At the r2SCAN+rVV10 level, MnSbTe in P3m1 shows a plasma frequency of 4.41 eV, a rms Fermi velocity of 6.66 ×10⁵ m/s, a resistivity times mean free path of 17.2 ×10⁻¹⁶ Ω m², a lowest plasma frequency of 3.10 eV, a highest plasma frequency of 4.94 eV and a resistivity times mean free path along best axis of 13.7 ×10⁻¹⁶ Ω m².
At the r2SCAN+rVV10 level, Ba8PdGa2 in C2/m shows a plasma frequency of 1.38 eV, a rms Fermi velocity of 2.43 ×10⁵ m/s, a resistivity times mean free path of 69.5 ×10⁻¹⁶ Ω m², a lowest plasma frequency of 0.82 eV, a highest plasma frequency of 1.95 eV and a resistivity times mean free path along best axis of 39.8 ×10⁻¹⁶ Ω m².
According to DFT (r2SCAN), monoclinic Ba3CaRh2O9 in C2/c, #15 has a plasma frequency of 1.07 eV, a rms Fermi velocity of 1.42 ×10⁵ m/s, a resistivity times mean free path of 65.8 ×10⁻¹⁶ Ω m², a lowest plasma frequency of 0.73 eV, a highest plasma frequency of 1.52 eV and a resistivity times mean free path along best axis of 34.0 ×10⁻¹⁶ Ω m².
At the DFT (r2SCAN) level, monoclinic ScCu3Zn9 in C2/m, #12 shows a plasma frequency of 5.14 eV, a rms Fermi velocity of 5.96 ×10⁵ m/s, a resistivity times mean free path of 12.0 ×10⁻¹⁶ Ω m², a lowest plasma frequency of 5.00 eV, a highest plasma frequency of 5.34 eV and a resistivity times mean free path along best axis of 11.4 ×10⁻¹⁶ Ω m².
At the DFT (r2SCAN) level, tetragonal Ca5InAl2 in I4/mcm, #140 shows a plasma frequency of 2.30 eV, a rms Fermi velocity of 3.40 ×10⁵ m/s, a resistivity times mean free path of 34.5 ×10⁻¹⁶ Ω m², a lowest plasma frequency of 2.03 eV, a highest plasma frequency of 2.75 eV and a resistivity times mean free path along best axis of 26.1 ×10⁻¹⁶ Ω m².
At the DFT (r2SCAN) level, tetragonal La2RhZn3Ga4 in P-4m2, #115 shows a plasma frequency of 4.23 eV, a rms Fermi velocity of 5.07 ×10⁵ m/s, a resistivity times mean free path of 15.2 ×10⁻¹⁶ Ω m², a lowest plasma frequency of 3.75 eV, a highest plasma frequency of 4.45 eV and a resistivity times mean free path along best axis of 13.7 ×10⁻¹⁶ Ω m².
At the r2SCAN+rVV10 level, hexagonal Zr3Te4 in P6_3/m, #176 shows a plasma frequency of 1.64 eV, a rms Fermi velocity of 3.35 ×10⁵ m/s, a resistivity times mean free path of 68.5 ×10⁻¹⁶ Ω m², a lowest plasma frequency of 1.19 eV, a highest plasma frequency of 1.82 eV and a resistivity times mean free path along best axis of 57.7 ×10⁻¹⁶ Ω m².
At the DFT (r2SCAN) level, La2RuIr3P4 in P-4m2 shows a plasma frequency of 3.54 eV, a rms Fermi velocity of 4.62 ×10⁵ m/s, a resistivity times mean free path of 19.2 ×10⁻¹⁶ Ω m², a lowest plasma frequency of 2.14 eV, a highest plasma frequency of 4.06 eV and a resistivity times mean free path along best axis of 14.6 ×10⁻¹⁶ Ω m².
According to DFT (r2SCAN), tetragonal Ni5InSi in P4/mmm, #123 has a plasma frequency of 4.04 eV, a rms Fermi velocity of 3.39 ×10⁵ m/s, a resistivity times mean free path of 11.9 ×10⁻¹⁶ Ω m², a lowest plasma frequency of 3.89 eV, a highest plasma frequency of 4.34 eV and a resistivity times mean free path along best axis of 10.2 ×10⁻¹⁶ Ω m².
According to DFT (r2SCAN), tetragonal Ca2MgIr3Ge4 in P-4m2, #115 has a plasma frequency of 4.21 eV, a rms Fermi velocity of 4.88 ×10⁵ m/s, a resistivity times mean free path of 14.5 ×10⁻¹⁶ Ω m², a lowest plasma frequency of 2.72 eV, a highest plasma frequency of 4.79 eV and a resistivity times mean free path along best axis of 11.3 ×10⁻¹⁶ Ω m².
According to DFT (r2SCAN), tetragonal CaHfIr2Al in I-4m2, #119 has a plasma frequency of 3.71 eV, a rms Fermi velocity of 4.86 ×10⁵ m/s, a resistivity times mean free path of 18.4 ×10⁻¹⁶ Ω m², a lowest plasma frequency of 3.51 eV, a highest plasma frequency of 4.09 eV and a resistivity times mean free path along best axis of 14.8 ×10⁻¹⁶ Ω m².
At the DFT (r2SCAN) level, tetragonal Ag2Au4Sb in I4/mmm, #139 shows a plasma frequency of 6.14 eV, a rms Fermi velocity of 9.31 ×10⁵ m/s, a resistivity times mean free path of 13.3 ×10⁻¹⁶ Ω m², a lowest plasma frequency of 6.02 eV, a highest plasma frequency of 6.19 eV and a resistivity times mean free path along best axis of 12.9 ×10⁻¹⁶ Ω m².
At the DFT (r2SCAN) level, orthorhombic CaNi4Ga in Cmmm, #65 shows a plasma frequency of 4.29 eV, a rms Fermi velocity of 3.85 ×10⁵ m/s, a resistivity times mean free path of 10.8 ×10⁻¹⁶ Ω m², a lowest plasma frequency of 3.82 eV, a highest plasma frequency of 4.65 eV and a resistivity times mean free path along best axis of 8.97 ×10⁻¹⁶ Ω m².
According to DFT (r2SCAN), tetragonal HfTi2Ga2 in P4/mbm, #127 has a plasma frequency of 2.24 eV, a rms Fermi velocity of 2.10 ×10⁵ m/s, a resistivity times mean free path of 22.1 ×10⁻¹⁶ Ω m², a lowest plasma frequency of 1.76 eV, a highest plasma frequency of 2.98 eV and a resistivity times mean free path along best axis of 14.1 ×10⁻¹⁶ Ω m².
At the DFT (r2SCAN) level, orthorhombic Nb14RhPd in Cmmm, #65 shows a plasma frequency of 4.91 eV, a rms Fermi velocity of 4.25 ×10⁵ m/s, a resistivity times mean free path of 9.59 ×10⁻¹⁶ Ω m², a lowest plasma frequency of 4.15 eV, a highest plasma frequency of 5.60 eV and a resistivity times mean free path along best axis of 7.52 ×10⁻¹⁶ Ω m².
According to DFT (r2SCAN), Y6Ru2In in Immm has a plasma frequency of 1.52 eV, a rms Fermi velocity of 1.68 ×10⁵ m/s, a resistivity times mean free path of 38.9 ×10⁻¹⁶ Ω m², a lowest plasma frequency of 1.33 eV, a highest plasma frequency of 1.62 eV and a resistivity times mean free path along best axis of 34.7 ×10⁻¹⁶ Ω m².
According to DFT (r2SCAN), Zr4SnSiC2 in P-6m2 has a plasma frequency of 3.95 eV, a rms Fermi velocity of 5.61 ×10⁵ m/s, a resistivity times mean free path of 19.1 ×10⁻¹⁶ Ω m², a lowest plasma frequency of 2.16 eV, a highest plasma frequency of 4.59 eV and a resistivity times mean free path along best axis of 14.7 ×10⁻¹⁶ Ω m².
According to DFT (r2SCAN), tetragonal Sc2Rh2Au in P4/mbm, #127 has a plasma frequency of 3.43 eV, a rms Fermi velocity of 3.98 ×10⁵ m/s, a resistivity times mean free path of 17.7 ×10⁻¹⁶ Ω m², a lowest plasma frequency of 2.93 eV, a highest plasma frequency of 3.66 eV and a resistivity times mean free path along best axis of 14.8 ×10⁻¹⁶ Ω m².
At the DFT (r2SCAN) level, orthorhombic MgZn2Ga7 in Cmmm, #65 shows a plasma frequency of 6.27 eV, a rms Fermi velocity of 9.70 ×10⁵ m/s, a resistivity times mean free path of 13.1 ×10⁻¹⁶ Ω m², a lowest plasma frequency of 5.07 eV, a highest plasma frequency of 7.53 eV and a resistivity times mean free path along best axis of 9.94 ×10⁻¹⁶ Ω m².
At the DFT (r2SCAN) level, monoclinic Sc2Ti4Al3C3 in C2/c, #15 shows a plasma frequency of 2.67 eV, a rms Fermi velocity of 3.28 ×10⁵ m/s, a resistivity times mean free path of 23.3 ×10⁻¹⁶ Ω m², a lowest plasma frequency of 1.59 eV, a highest plasma frequency of 3.16 eV and a resistivity times mean free path along best axis of 16.8 ×10⁻¹⁶ Ω m².
At the DFT (r2SCAN) level, TaW2Mo in Immm shows a plasma frequency of 6.73 eV, a rms Fermi velocity of 8.68 ×10⁵ m/s, a resistivity times mean free path of 9.96 ×10⁻¹⁶ Ω m², a lowest plasma frequency of 6.55 eV, a highest plasma frequency of 6.85 eV and a resistivity times mean free path along best axis of 9.72 ×10⁻¹⁶ Ω m².
At the r2SCAN+rVV10 level, monoclinic Ba2PtSb2 in C2/m, #12 shows a plasma frequency of 2.14 eV, a rms Fermi velocity of 4.06 ×10⁵ m/s, a resistivity times mean free path of 49.0 ×10⁻¹⁶ Ω m², a lowest plasma frequency of 0.85 eV, a highest plasma frequency of 3.31 eV and a resistivity times mean free path along best axis of 24.1 ×10⁻¹⁶ Ω m².
At the DFT (r2SCAN) level, BaPt2Cu3 in P6/mmm shows a plasma frequency of 4.70 eV, a rms Fermi velocity of 7.69 ×10⁵ m/s, a resistivity times mean free path of 17.7 ×10⁻¹⁶ Ω m², a lowest plasma frequency of 4.20 eV, a highest plasma frequency of 5.56 eV and a resistivity times mean free path along best axis of 13.5 ×10⁻¹⁶ Ω m².
According to DFT (r2SCAN), Ca2Ir3ZnGa4 in P-4m2 has a plasma frequency of 4.15 eV, a rms Fermi velocity of 5.12 ×10⁵ m/s, a resistivity times mean free path of 15.3 ×10⁻¹⁶ Ω m², a lowest plasma frequency of 2.94 eV, a highest plasma frequency of 4.64 eV and a resistivity times mean free path along best axis of 12.6 ×10⁻¹⁶ Ω m².
According to r2SCAN+rVV10, monoclinic Y6SiTe3S2 in C2/m, #12 has a plasma frequency of 3.45 eV, a rms Fermi velocity of 5.58 ×10⁵ m/s, a resistivity times mean free path of 23.9 ×10⁻¹⁶ Ω m², a lowest plasma frequency of 2.27 eV, a highest plasma frequency of 3.96 eV and a resistivity times mean free path along best axis of 18.2 ×10⁻¹⁶ Ω m².
According to DFT (r2SCAN), tetragonal Pd2SbO6 in P4_2/mnm, #136 has a plasma frequency of 2.21 eV, a rms Fermi velocity of 3.23 ×10⁵ m/s, a resistivity times mean free path of 33.6 ×10⁻¹⁶ Ω m², a lowest plasma frequency of 1.74 eV, a highest plasma frequency of 2.41 eV and a resistivity times mean free path along best axis of 28.6 ×10⁻¹⁶ Ω m².
According to DFT (r2SCAN), monoclinic Ba12Rh2Ag5 in C2/m, #12 has a plasma frequency of 1.54 eV, a rms Fermi velocity of 2.52 ×10⁵ m/s, a resistivity times mean free path of 56.3 ×10⁻¹⁶ Ω m², a lowest plasma frequency of 1.47 eV, a highest plasma frequency of 1.63 eV and a resistivity times mean free path along best axis of 49.6 ×10⁻¹⁶ Ω m².
At the DFT (r2SCAN) level, La2Pd4AlGe3 in P-4m2 shows a plasma frequency of 4.09 eV, a rms Fermi velocity of 4.57 ×10⁵ m/s, a resistivity times mean free path of 14.9 ×10⁻¹⁶ Ω m², a lowest plasma frequency of 2.61 eV, a highest plasma frequency of 4.66 eV and a resistivity times mean free path along best axis of 11.6 ×10⁻¹⁶ Ω m².
According to DFT (r2SCAN), La3Al3Sn2 in Cmcm has a plasma frequency of 2.27 eV, a rms Fermi velocity of 3.25 ×10⁵ m/s, a resistivity times mean free path of 32.8 ×10⁻¹⁶ Ω m², a lowest plasma frequency of 2.19 eV, a highest plasma frequency of 2.36 eV and a resistivity times mean free path along best axis of 31.7 ×10⁻¹⁶ Ω m².
At the DFT (r2SCAN) level, hexagonal LuAuIn in P-62m, #189 shows a plasma frequency of 3.65 eV, a rms Fermi velocity of 6.20 ×10⁵ m/s, a resistivity times mean free path of 23.9 ×10⁻¹⁶ Ω m², a lowest plasma frequency of 1.97 eV, a highest plasma frequency of 5.67 eV and a resistivity times mean free path along best axis of 10.6 ×10⁻¹⁶ Ω m².
At the DFT (r2SCAN) level, tetragonal Sr2GaAl7 in P-4m2, #115 shows a plasma frequency of 4.12 eV, a rms Fermi velocity of 8.29 ×10⁵ m/s, a resistivity times mean free path of 26.0 ×10⁻¹⁶ Ω m², a lowest plasma frequency of 2.07 eV, a highest plasma frequency of 4.82 eV and a resistivity times mean free path along best axis of 19.5 ×10⁻¹⁶ Ω m².
At the DFT (r2SCAN) level, tetragonal ZrIn in I4_1/amd, #141 shows a plasma frequency of 2.68 eV, a rms Fermi velocity of 4.02 ×10⁵ m/s, a resistivity times mean free path of 29.8 ×10⁻¹⁶ Ω m², a lowest plasma frequency of 2.42 eV, a highest plasma frequency of 3.13 eV and a resistivity times mean free path along best axis of 22.4 ×10⁻¹⁶ Ω m².